Computed values

According to r2SCAN+rVV10//rev-vdW-DF2, COOH adsorbed on the (111) face of rhodium after preadsorption of 1.9 C5H4CH3 groups per nm² (lateral cell area: 1.57 nm²) (remark: the same calculation in rev-vdW-DF2 missed its lab check on clean surfaces; the slab's lower magnetic state isn't used) has an E_form (ref. H2O(g), CH4(g), H2(g)) of 1.11 eV.

At the r²SCAN level, H_i near the SiO2/Si-strained Si0.75Ge0.25(110) interface (0.4 Å into the amorphous SiO2 from interface 1, bonded to 1 Si at charge +1, bonded to 1 Si at charge -1, Fermi level at the VBM of Si0.75Ge0.25, against H2 molecules) (remark: one site in one model; its rebonding leaves an atom further out short of a bond; not checked against measurements) shows a defect formation energy E_f for q = -1 of 1.23 eV.

At the RPBE//rev-vdW-DF2 level, Ir(CH2CHCHCH2)Cp adsorbed on Ir(111) precovered with 7.4 O per nm² (lateral cell area: 1.61 nm²) (remark: the same calculation in rev-vdW-DF2 missed its lab check on clean surfaces) shows a formation energy (against Ir(CH2CHCHCH2)Cp(g)) of 0.41 eV and a change in adsorption energy relative to the clean surface (positive = weaker binding) of 0.07 eV.

According to DD-PBE0, F interstitial in amorphous In-Ga-Zn-O (In:Ga:Zn = 2:2:1) (site where it relaxes to a fluoride ion in the -1 charge state, d(F–In) = 2.19, 2.23, 2.46 Å, E_F = E_C, μ_F = ½E(F2)) (remark: a learned potential made the glass; not checked against measurements; one site in one model) has an E^f (q = -1) of -3.63 eV.

At the optB88-vdW//rev-vdW-DF2 level, Al(C2H5)2Cp adsorbed on Al-terminated D023-ZrAl3(110) (remark: the same calculation in rev-vdW-DF2 missed its lab check; some starts fell apart, so it may be short-lived) shows a formation energy (against Al(C2H5)2Cp(g)) of -1.41 eV and a ΔE_f (vs. Al(s), CH4(g), H2(g)) of 7.00 eV.

At the optB88-vdW//rev-vdW-DF2 level, PF2 on Co/Si-terminated CoSi2(110) (remark: the same calculation in rev-vdW-DF2 missed its lab check) shows an E_form (ref. HF(g), PH3(g), H2(g)) of -1.71 eV.

According to optB88-vdW//rev-vdW-DF2, NH(ad) on Ru(10-15) precovered with the same species at an areal density of 8.9 nm⁻² (lateral cell area: 1.35 nm²) (remark: the same calculation in rev-vdW-DF2 missed its lab check on clean surfaces; the layer rearranges into a higher form than its reference, and a lower one may exist) has a formation energy referenced to gas-phase NH3 and H2 of 0.28 eV and a change in adsorption energy relative to the clean surface (positive = weaker binding) of 0.95 eV.

At the r2SCAN+rVV10//rev-vdW-DF2 level, AlClI3 adsorbed on η2-CuAl(001) terminated by Al and Cu (axes b < c < a) (remark: the same calculation in rev-vdW-DF2 missed its lab check) shows a formation energy w.r.t. Al(s) + HCl(g) + HI(g) + H2(g) of -7.22 eV.

According to r2SCAN+rVV10//rev-vdW-DF2, CCHCH2CHCCHCHC adsorbed on the Pt (111) facet (remark: the same calculation in rev-vdW-DF2 missed its lab check) has a formation energy referenced to gas-phase CH4 and H2 of 8.32 eV.

According to rev-vdW-DF2, SiH3 adsorbed on Si-terminated tetragonal WSi2(112) precovered with 14.5 O per nm² (1.24 nm² cell) (remark: this method missed its lab check on clean surfaces; the surface itself rearranges; the layer has a lower arrangement that the search missed; may include a further rebuilding of the surface) has a formation energy referenced to gas-phase SiH4 and H2 of 0.04 eV.

According to optB88-vdW//rev-vdW-DF2, Ni(acac) adsorbed on Al-terminated Ni2Al3(10-11) (acac: acetylacetonate) (remark: the same calculation in rev-vdW-DF2 missed its lab check) has a formation energy w.r.t. Ni(s) + CH4(g) + H2O(g) + H2(g) of 1.77 eV.

According to HSE, a Ge vacancy near the interface of pseudomorphic Si on Si0.75Ge0.25(001) (7.5 Å into the Si0.75Ge0.25 from interface 1, at a site bonded to 2 Ge + 2 Si, Fermi level at the VBM of Si0.75Ge0.25, against Ge) (remark: one site in one model; a nearby site is lower; a lower state of another sort isn't counted; not checked against measurements) has a defect formation energy E_f for q = -2 of 4.86 eV.

At the HSE level, a-La2O3/a-SiO2 interface with a nearby oxygen vacancy (a-SiO2 side, 4.6 Å from interface 2, site with 2 Si nearest neighbors, Fermi level at the valence band maximum of a-La2O3, O2 molecule reference) (remark: one site in one model; includes a wider rearrangement of the stack; not converged with the cell's size; not checked against measurements) shows a defect formation energy E_f for q = +1 of 4.96 eV.

At the rev-vdW-DF2 level, CH2C(C)O on Al/Ru-terminated RuAl(110) (remark: this method missed its lab check) shows an E_form (ref. CH4(g), H2O(g), H2(g)) of 3.22 eV.

At the HISS level, N on O's site near the interface of amorphous SiO2 on amorphous InGaZnO4 (6.5 Å into the amorphous InGaZnO4 from interface 1, at a site bonded to 1 Ga + 1 In + 1 Zn, Fermi level at the VBM of amorphous InGaZnO4, against N2 molecules and O2 molecules) (remark: one site in one model; includes a wider rearrangement of the stack; its depth differs with its charge; not checked against measurements) shows a defect formation energy E_f for q = +1 of 2.38 eV.

According to HSE, an O vacancy holding one H in amorphous Sn-Zn oxide (Sn:Zn = 1:1) (mean over sites, Fermi level at the conduction band minimum, against ½O2 and ½H2) (remark: a learned potential made the glass; not checked against measurements) has an E^f (q = +1) of 2.96 eV.

At the optB88-vdW//rev-vdW-DF2 level, CH3NC(CH3)N on Al-terminated NiAl(100) (remark: the same calculation in rev-vdW-DF2 missed its lab check) shows an E_form (ref. CH4(g), NH3(g), H2(g)) of 0.70 eV.

According to HISS, substitutional N at the O site in a-InGaZnO with In:Ga:Zn = 3:1:1 (Fermi level at the conduction band edge, reference states ½N2 and ½O2, oxygen site with original nearest neighbors Zn (1.92 Å) and In (2.06, 2.08 Å)) (remark: a learned potential made the glass; not checked against measurements, and a related check on crystals missed; one site in one model; includes a lasting rearrangement of the glass) has an E^f (q = +1) of 5.59 eV.

According to r²SCAN, V_O near the a-SiO2/β-Ga2O3(010) interface (4.3 Å into the amorphous SiO2 from interface 1, at a site bonded to 2 Si, Fermi level at the VBM of β-Ga2O3, against O2 molecules) (remark: one site in one model; not checked against measurements) has a defect formation energy E_f for q = +1 of 4.68 eV and a defect formation energy E_f for q = 0 of 5.22 eV.

According to r2SCAN+rVV10//rev-vdW-DF2, Ni(Me-amd) adsorbed on Si-terminated NiSi2(111) precovered with 5.2 Cl per nm² (1.15 nm² cell, Me-amd: N,N'-dimethylacetamidinate) (remark: the same calculation in rev-vdW-DF2 missed its lab check on clean surfaces) has a formation energy w.r.t. Ni(s) + CH4(g) + NH3(g) + H2(g) of 2.70 eV and a change in adsorption energy relative to the clean surface (positive = weaker binding) of -0.10 eV.

According to HISS, an As vacancy in the interfacial region between HfO2 and the In-terminated InAs(001) substrate (5.0 Å into the InAs from interface 1, the upper cation-terminated (001) face of InAs against HfO2, at a site bonded to 4 In, Fermi level at the VBM of InAs, against grey As) (remark: one site in one model; not checked against measurements) has a defect formation energy E_f for q = +3 of 1.93 eV, a defect formation energy E_f for q = +2 of 2.35 eV, a defect formation energy E_f for q = +1 of 2.24 eV, a defect formation energy E_f for q = 0 of 3.25 eV, a defect formation energy E_f for q = -1 of 4.03 eV and a defect formation energy E_f for q = -2 of 5.37 eV.

At the rev-vdW-DF2 level, atomic C adsorbed on Ru/Si-terminated CsCl-type RuSi(110) precovered with 6.2 CO per nm² (lateral cell area: 0.97 nm²) (remark: this method missed its lab check on clean surfaces) shows a formation energy referenced to gas-phase CH4 and H2 of 2.20 eV and a change in adsorption energy relative to the clean surface (positive = weaker binding) of 0.02 eV.

At the HISS level, silicon interstitial close to the SiO2/Si3N4 interface (2.3 Å into the amorphous Si3N4 from interface 1, bonded to 2 N at charge +2, bonded to 1 N + 3 Si at charge -2, Fermi level at the VBM of amorphous Si3N4, against Si) (remark: one site in one model; its rebonding leaves an atom further out short of a bond; not checked against measurements) shows a defect formation energy E_f for q = +1 of -0.33 eV.

According to HISS, interstitial H near the interface of Al2SiO5 on GaN(0001) (3.9 Å into the GaN from interface 1, the Ga face, (0001), of GaN against Al2SiO5, bonded to 1 N at charge +1, bonded to 3 Ga at charge -1, Fermi level at the VBM of GaN, against H2 molecules) (remark: one site in one model; its depth differs with its charge; not checked against measurements) has a defect formation energy E_f for q = -1 of 5.49 eV.

At the RPBE//rev-vdW-DF2 level, Co(iPr-dad) adsorbed on Co/Si-terminated CoSi(100) precovered with 15.4 Si per nm² (1.56 nm² cell, iPr-dad: 1,4-diisopropyl-1,4-diazabutadiene) (remark: the same calculation in rev-vdW-DF2 missed its lab check on clean surfaces; the surface itself rearranges; the layer rearranges into a higher form than its reference, and a lower one may exist; the layer is metastable) shows a formation energy w.r.t. Co(s) + CH4(g) + NH3(g) + H2(g) of 8.08 eV and a change in adsorption energy relative to the clean surface (positive = weaker binding) of -1.14 eV.

At the HSE level, interstitial-type O defect near the interface of an orthorhombic HfO2(100) layer on non-crystalline SiO2 (1.2 Å into the amorphous SiO2 from interface 1, bonded to 2 O at charge +2, bonded to 1 Hf + 1 Si at charge -2, Fermi level at the VBM of orthorhombic HfO2, against O2 molecules) (remark: one site in one model; includes a wider rearrangement of the stack; the defect moves or rebonds away from this site; its depth differs with its charge; not checked against measurements) shows a defect formation energy E_f for q = +2 of -1.61 eV and a defect formation energy E_f for q = +1 of -0.84 eV.

At the HISS level, an In vacancy close to the interface between Al2O3 and the cation-terminated (001) surface of In0.5Ga0.5As (9.3 Å into the In0.5Ga0.5As from interface 2, the lower cation-terminated (001) face of In0.5Ga0.5As against Al2O3, at a site bonded to 4 As, Fermi level at the VBM of In0.5Ga0.5As, against tetragonal In) (remark: one site in one model; a hybrid's energy for a metal is a doubtful reference; not checked against measurements) shows a defect formation energy E_f for q = -1 of 4.56 eV, a defect formation energy E_f for q = -2 of 5.12 eV and a defect formation energy E_f for q = -3 of 5.98 eV.

At the HSE level, oxygen vacancy in amorphous indium–hafnium oxide (In:Hf atomic ratio 5:1) (O coordination 3 In + 1 Hf, mean of 5 sites, Fermi level at E_C, versus ½O2) (remark: a learned potential made the glass; not checked against measurements; some of its traps are shallow in r2SCAN, and may ionise in a larger cell) shows an E^f (q = 0) of 3.84 eV.

According to HSE, C on Si's site near the interface of nitrided SiO2 on the polar faces of 4H-SiC (1.1 Å into the 4H-SiC from interface 2, the C face, (000-1), of 4H-SiC against nitrided SiO2, at a site bonded to 2 C + 2 N, Fermi level at the VBM of 4H-SiC, against graphite and Si) (remark: one site in one model; includes a wider rearrangement of the stack; its rebonding leaves an atom further out short of a bond; not converged with the cell's size; not checked against measurements) has a defect formation energy E_f for q = +2 of 3.07 eV.

At the HISS level, a-Al2O3/a-Si3N4 interface with a nearby nitrogen vacancy (d = 4.1 Å into a-Si3N4 from interface 2, 2 Si nearest neighbors, E_F − E_V(a-Si3N4) = 0, N2-molecule chemical potential) (remark: one site in one model; its rebonding leaves an atom further out short of a bond; not checked against measurements) shows a defect formation energy E_f for q = +2 of -1.00 eV.

At the RPBE//rev-vdW-DF2 level, SiH3SiHSiH3(ads) on Mo3Si(110) (Si-term., 3.7 PF3/nm² preadsorbed) (lateral cell area: 1.35 nm²) (remark: the same calculation in rev-vdW-DF2 missed its lab check on clean surfaces; the layer rearranges into a higher form than its reference, and a lower one may exist) shows a formation energy referenced to gas-phase SiH4 and H2 of 0.46 eV.

At the HSE06+D3(BJ) level, V_O near the a-Al2O3/1L-MoS2 interface (5.2 Å from interface 1 on the amorphous Al2O3 side, site bound to 3 Al, Fermi energy at the valence band edge of the MoS2 monolayer, chemical potential from molecular O2) (remark: one site in one model; not checked against measurements) shows a defect formation energy E_f for q = 0 of 6.35 eV.